Compound & Case & Theory & sum of Ca atomic spin populations [electrons] & sum of Ga atomic spin populations [electrons] & sum of Mn atomic spin populations [electrons] & sum of N atomic spin populations [electrons] \\
\hline
GaN (gallium nitride) & Mn_{Ga}-Ca_{Ga}, -1 charge state, spin-2, near-Cs symmetry & r2SCAN on HSE06 geometries & 0.00 & 0.12 & 3.68 & 0.19 \\